DFT results

At the DFT-r2SCAN level, K3CuZn2F9 in C2/m shows an average volume per atom of 13.2 Å³/atom.
According to DFT-r2SCAN, MgLaGeH in P4/nmm, tetragonal has an ε2 at 3 eV excluding the intraband (Drude) term of 18 and an ε2 at 5 eV excluding the intraband (Drude) term of 7.5.